| Compound | Space group | System | Functional | Result | observed |
|---|---|---|---|---|---|
| SrB2PtO6 | R-3 | at 2 GPa | r²SCAN | lowest optical phonon at the zone centre (negative if imaginary) 123.7 cm⁻¹; mean electronic relative permittivity 4.098; long-wavelength refractive index (mean over directions) 2.024; birefringence (extraordinary less ordinary index) -0.351 | - |
| 4H-SiC | P63mc | at 5 GPa | QSGW | computed smallest direct gap 4.767 eV | SiC (3C, F-43m) at ambient pressure: smallest direct gap = 6.0 eV (298 K) |
| tetragonal magnesium bismuth oxide Mg₄Bi₂O | I4/mmm, No. 139 | - | LDA | formation energy -0.98 eV per atom | - |
| Rb2HgSe | Fm-3m | - | PBEsol | mean electron effective mass 0.34 electron masses | - |